Simulation summary

Crystal  Case  Theory  Remark  Result
Ge(001)-(2×1)-H surface  reaction SnCl2(g) + H* → SnHCl2* (insertion in a surface bond) at a surface Sn atom next to Ge, 2.56 nm² cell  transition-state theory on HSE06-D3(BJ)//r2SCAN+rVV10 with a CCSD(T) cluster correction  not checked against measurements  lg(r/s⁻¹) per free surface site, gas → TS, 1 Torr, 300 °C -3.4; lg(r/s⁻¹) per free surface site, gas → TS, 1 Torr, 400 °C -2.7; lg(r/s⁻¹) per free surface site, gas → TS, 1 Torr, 500 °C -2.1; log10 of the rate constant in s⁻¹ from the adsorbed state at 300 °C 1.3; log10 of the rate constant in s⁻¹ from the adsorbed state at 400 °C 3.0; log10 of the rate constant in s⁻¹ from the adsorbed state at 500 °C 4.3
reaction Ru(hfac)2(CO)2* → Ru(hfac)2(CO)* + CO* on Ru(0001) precovered with 3.8 NH per nm²  1.59 nm² cell, hfac: hexafluoroacetylacetonate  optB88-vdW//rev-vdW-DF2  the same calculation in rev-vdW-DF2 missed its lab check on clean surfaces' barriers; any barrier to entering the layer is left out  transition-state level on the energy profile, with the gas-phase reactant as zero -2.90 eV
monoclinic Hf$_{0.5}$Zr$_{0.5}$O$_{2}$, space group P21/c, doped with barium (3.12% of cation sites) and containing 1.56% compensating oxygen vacancies  clamped to the polar phase's (111) plane at -1% biaxial strain, in its own lowest orientation, one quasi-random Zr16Hf15BaO63 cell  HSE06 on r2SCAN+rVV10 geometries  not checked against measurements; the monoclinic phase is strongly distorted  energy of the highest filled state with respect to the polar Pca2_1 film's, with the anions as the alignment reference -0.02 eV; CBM relative to the polar Pca21 film's CBM, anion-aligned 0.18 eV
a-In-Ga-O (cation ratio In:Ga = 1:2)  O atom (bonded to 1 In and 2 Ga; 2.87 Å from the defect) at interstitial H (charge +1; as a hydroxyl; nearest metals Ga at 2.2 Å, Ga at 2.4 Å, Ga at 2.7 Å, Ga at 2.7 Å and Ga at 2.8 Å)  HSE06 on r2SCAN geometries  such values missed their lab check; a learned potential made the glass; includes a lasting rearrangement of the glass  C_Q (e²qQ/h) of ¹⁷O 5.40 MHz